Computed values

Formula  Symmetry  Functional  Atomic volume [Å³/atom]
ordered La2Pt3Zn0.5Hg0.5Sn4  I-42m, no. 121  PET-MAD-S 1.6 (machine-learned potential)  23.1